Computed values

formula & space group & system & theory & average relaxation-induced bond strain with respect to the ideal as-cut geometry [%] & largest center-to-center distance between atoms across the nanowire [Å] \\
\hline
trigonal Cu2Al3 & No. 164 & isolated [0001] nanowire with a diameter of 0.43 nm, made, 5 atoms/cell, cell formula Al3Cu2 & r²SCAN & -3.4 & 2.3 \\